DFT results

Within r2SCAN+rVV10, the fcc Cu(111)/tetragonal Ga$_2$AsP(100) [zincblende (110)] interface, coincidence cell 3 is found to have a shortest film–substrate distance of 2.24 Å and an interface dipole potential of 0.0920 eV.
Within r2SCAN+rVV10, the orthorhombic Ti$_9$Se$_2$(010)/cubic KHgF$_3$(100) interface is found to have a shortest film–substrate distance of 1.83 Å and an interface dipole potential of -0.359 eV.
the tetragonal La$_2$Pd$_2$O$_5$(100)/cubic Si(111) interface was studied in r2SCAN+rVV10, where its shortest film–substrate distance equals 1.65 Å.
Within r2SCAN+rVV10, the MAX-phase Ti$_2$AlN(0001)/rhombohedral Ga$_2$O$_3$(0001) interface is found to have a shortest film–substrate distance of 2.30 Å and an interface dipole potential of 1.47 eV.
the face-centered cubic Ag(110)/perovskite YScO$_3$(001) interface was studied in r2SCAN+rVV10, where its shortest film–substrate distance equals 2.22 Å and its interface dipole potential equals 0.0754 eV.
I4/mmm TiGa3(001) on Aem2 Bi2TeO5(100) was studied in r2SCAN+rVV10, where its shortest film–substrate distance equals 1.88 Å and its interface dipole potential equals 0.734 eV.
Within r2SCAN+rVV10, the cubic NbN(100)/orthorhombic Sb$_2$S$_3$(100) interface is found to have a shortest film–substrate distance of 2.50 Å and an interface dipole potential of -1.17 eV.
Within r2SCAN+rVV10, the orthorhombic SrSn(010)/rhombohedral Bi$_2$Te$_3$(0001) interface is found to have a shortest film–substrate distance of 3.23 Å and an interface dipole potential of -2.02 eV.